First-principles data

Task: estimate the DFT-PBEsol result for a Mg-on-Na substitution (Mg_Na) in juangodoyite Na2CuC2O6 in No. 14 (1 in every 8 substituted).
Answer: substitution energy -1.2 eV

Task: estimate the DFT-PBEsol result for Al substituting for Si (site 2 of 5) in Ge6Si5C in Pm (1 in 10).
Answer: substitution energy 0.8 eV

Q: What does GAM give for a Sb-on-Cu substitution (Sb_Cu) in anti-ReO3 copper(I) nitride (1 in every 24 substituted) (remark: doubtful)?
A: The substitution energy is 1.0 eV.

Task: estimate the optB88-vdW result for Al substituting for Ge in Mg2Rh5B2Ge in P4/mbm (1 in 4) (remark: doubtful: it includes the strain energy of another functional's geometry).
Answer: substitution energy -1.0 eV

Task: estimate the r²SCAN+D3(BJ) result for a P-on-S substitution (P_S) (site 1 of 4) in trigonal ordered Ga0.625Al0.375Se0.5S0.5 in No. 156 (1 in every 12 substituted).
Answer: substitution energy 2.1 eV

Task: estimate the MACE-MPA-0 (machine-learned potential) result for an As-on-S substitution (As_S) in monoclinic Ag2HgSiSSe3 in No. 8 (1 in every 4 substituted).
Answer: substitution energy 1.0 eV

Q: What does DFT-PBEsol give for a Co-on-Ni substitution (Co_Ni) in rhombohedral InNiO3 in No. 161 (1 in every 8 substituted)?
A: The substitution energy is -0.5 eV.

Task: estimate the DFT-PBEsol result for a Ni-on-Pd substitution (Ni_Pd) in cubic VPd3 in No. 221 (1 in every 24 substituted).
Answer: substitution energy 0.3 eV